Computed values

## La₂PtAl₆ [No. 164]
DFT-r2SCAN results
average partial charge on lanthanum by Bader partitioning: 1.17 e
average partial charge on platinum by Bader partitioning: -3.41 e
average partial charge on aluminum by Bader partitioning: 0.18 e

## FeGa₂SeS₃ [No. 1]
DFT-r2SCAN results
ΔHf: -0.71 eV per atom

## Bi2O3 [Pbcn]
DFT-r2SCAN results
ΔHf: -1.28 eV per atom
experimental value: Bi2O3 (P21/c): formation enthalpy -578.2 kJ/mol (298 K)

## Cu₃Pt₃S₈ [No. 166]
DFT-r2SCAN results
average partial charge on copper by Bader partitioning: 0.61 e
average partial charge on platinum by Bader partitioning: 0.55 e
average partial charge on sulfur by Bader partitioning: -0.43 e